First-principles data

With r2SCAN on r2SCAN+rVV10 geometries, we obtain for the reaction Si-O + NH3 → Si-NH2 + H-O of one molecule with one Si-O bond in a-Hf2Si2O5N2 (at one representative 1.6 Å bond, attacked Si coordinated to 2 O and 2 N, leaving O coordinated to 1 Si and 2 Hf at 94° and 154° to that bond) (remark: the same calculation in r2SCAN+rVV10 missed its lab check on reaction energies; a learned potential made the glass; other bonds change too; the search is unsure in glasses with a metal) an overall reaction energy from the free gas molecule and guest-free glass to the product (negative if downhill) of 1.17 eV.
Calculations on IrAl3 [#194] (Na3As-type, (0001)[-12-10] shear, other stress components relaxed) with PBEsol (remark: the same calculation in r2SCAN missed its lab check; in r2SCAN an instability sets in before the peak) yield a τ_ideal (true shear stress, first peak) of 9.59 GPa.
Calculations on Sn on Hf's site next to Ta on Hf's site in monoclinic HfO2 [P21/c] (charge 0, spin 1/2, about C1 symmetry, nucleus: O with 2 Hf at 2.03 to 2.10 Å and 1 Sn at 2.05 Å, 2.05 Å from the atom with the most spin) with DD-PBE0 on HSE06 geometries (remark: this charge is never the stable one) yield an a_iso(¹⁷O) of -60.6 MHz, a ¹⁷O anisotropic HFCC A_aniso (A∥ = A_iso + 2A_aniso) of -8.99 MHz, a quadrupolar coupling constant χ of oxygen-17 of -2.41 MHz and a Voronoi spin population of the atom of 0.057 electrons.
Calculations on a substitutional Cr impurity at the Zn site in ordered Mg0.5Zn0.5O [#26] (ordered phase of the alloy) with DD-RSH-CAM (remark: less sure for a partly filled d or f shell; the host's gap may be too wide; this method missed its lab check) yield a charge-state transition level (2+/+) referenced to the VBM of 2.20 eV, a charge-state transition level (2+/+) under the CBM of 3.53 eV, a charge-state transition level (+/0) referenced to the VBM of 4.37 eV and a charge-state transition level (+/0) under the CBM of 1.36 eV.